Calculated properties

We ran DFT (PBEsol) on Bi substituting for La in a sheet of LaFI2 (1 in 9) and found that its ΔE_sub is 5.37 eV.
We ran r²SCAN+rVV10 on LaRuPbSi in P21/m and found that its density of states within about 0.4 eV of the Fermi energy is 0.413 states/eV per atom.
When Hf₃IrAu₂Al₃ in P31m is calculated with DFT (PBEsol), the density of states within about 0.4 eV of the Fermi energy is 0.528 states/eV per atom.
We ran HSE06 hybrid DFT on the (110) surface of ScHfRhZn in P4mm (9.1 Å film) and found that its density of states within about 0.2 eV of the Fermi energy is 0.524 states/eV per atom.
In the lab, CuGaTe2 (I-42d) shows a band gap of 1.24 eV (chalcopyrite, direct). We ran GW (G₀W₀@r²SCAN) on chalcopyrite copper gallium telluride and found that its theoretical maximum bandgap in the neighbourhood of the Fermi energy is 1.001 eV and its theoretical occupied-unoccupied gap is 1.001 eV.
When a Nb atom occupying a Hf lattice site in YHfIr₂ in P4/mmm (1 in 8) is calculated with vdW-DF, the density of states within about 0.4 eV of the Fermi energy is 0.693 states/eV per atom.
We ran PET-MAD-S 1.6+D3(BJ) (machine-learned potential) on Mg4Zn2S4TeSe in Cm and found that its K0 is 59 GPa.
We ran SevenNet-l3i5 (machine-learned potential) on Mn₄GaGe in Cmcm (remark: doubtful: the cell and its end members may not have kept one structure) and found that its alloy formation enthalpy from the I4/mmm parent compounds Mn₂Ge and Mn₂Ga is -6.981 meV atom⁻¹.
When Y₄Au₅In in P4/mmm is calculated with r2SCAN meta-GGA, the a-axis lattice constant is 3.581 angstrom and the lattice parameter c is 17.58 angstrom.
We ran HISS on a (010) slab of AgOF in C2/m (9.6 Å film) (remark: doubtful: the cells may be in different spin or electronic states, so their differences needn't come from the stated change) and found that its theoretical minimum direct band gap is 1.346 eV.
When the neutral As self-interstitial in B₆P₃AsSb₂ in Cm (36-atom cell, from the pure elements) is calculated with rev-vdW-DF2 (remark: doubtful: it includes the strain energy of another functional's geometry), the energy of formation is 6.27 eV.
When KN2O2SF5 in P21/m is calculated with LC-ωPBE, the theoretical maximum bandgap in the neighbourhood of the Fermi energy is 11.36 eV and the theoretical occupied-unoccupied gap is 11.36 eV.
When BaUO₄ (barium uranate) in Pbcm is calculated with DD-r²SCANH, the theoretical maximum bandgap in the neighbourhood of the Fermi energy is 4.874 eV and the theoretical occupied-unoccupied gap is 4.874 eV.
When a (100) slab of TiCoGeSi in Pmn2₁ (3.8 Å film) is calculated with WC (remark: doubtful: it includes the strain energy of another functional's geometry), the γ_surf is 1.61 J/m2.
We ran rMS-RPBEl on a N atom occupying a C lattice site (site 1 of 4) in ordered Ta₀.₆₂₅Nb₀.₃₇₅C in R-3m (4.17% N) and found that its density of states within about 0.4 eV of the Fermi energy is 0.326 states/eV per atom.
When a (110) slab of ZrIr₂Zn in Fm-3m (6.6 Å film) is calculated with rev-vdW-DF2 (remark: doubtful: it includes the strain energy of another functional's geometry), the γ_surf is 2.24 J/m2.
When In substituting for Ag (site 1 of 2) in Ag3PS4 in Pmn21 (1 in 12) is calculated with WC (remark: doubtful: it includes the strain energy of another functional's geometry), the ΔE_sub is -0.02 eV.
When ZrRu₂Si₂ in I4/mmm is calculated with r2SCAN meta-GGA, the a-axis lattice constant is 4.078 angstrom, the lattice parameter c is 9.330 angstrom, the mass per unit volume is 7.481 g/cm3, the average nearest-neighbor distance is 2.492 angstrom and the average distance between Si and its 5 nearest neighbours is 2.346 angstrom.
When a (110) slab of W₄B₃ in C2/m (11.8 Å film) is calculated with HSE06 hybrid DFT, the work function φ is 3.94 eV.
We ran r2SCAN meta-GGA on YLuTa₂O₈ in C2 and found that its a-axis lattice constant is 6.966 angstrom, its unit-cell edge length b is 10.91 angstrom and its lattice parameter c is 5.052 angstrom.
When a Ga atom occupying a Si lattice site (4-fold site) in Sr₂MgAu₄Si₃ in P-4m2 (1 in 12) is calculated with r²SCAN+rVV10, the density of states within about 0.4 eV of the Fermi energy is 0.378 states/eV per atom.
We ran mBEEF on TiNb₂Mo in F-43m and found that its density of states within about 0.2 eV of the Fermi energy is 1.501 states/eV per atom and its average vF is 4.461 10⁵ m/s.
When neutral antisite Ti on the Ir sublattice (14-fold site) in Ti₂FeIr₂PdAl₂ in P-4m2 (32-atom cell) is calculated with mBEEF, the density of states within about 0.4 eV of the Fermi energy is 0.365 states/eV per atom, the spin polarisation of the electronic states near the Fermi level is 21.12 %, the cell spin magnetic moment is 4.679 Bohr magnetons and the maximum atom-resolved spin moment is 1.689 Bohr magnetons.
We ran DFT (PBEsol) on a F atom occupying a N lattice site in WC-type tungsten mononitride (25% F) and found that its density of states within about 0.4 eV of the Fermi energy is 0.438 states/eV per atom.